* Al7Te10 [R32, rhombohedral]: r²SCAN+rVV10 magnetic moment 0.0 μB per atom
* ZrNb2C3 [P4/nmm, tetragonal]: r2SCAN meta-GGA shear modulus 200 GPa, Young's modulus 485 GPa
* V2H [C2/m], (111) surface: r2SCAN meta-GGA work function 4.5 eV
* Na7Ca2Pd [P4/nmm, tetragonal], (001) facet: r2SCAN meta-GGA surface energy 0.2 J/m²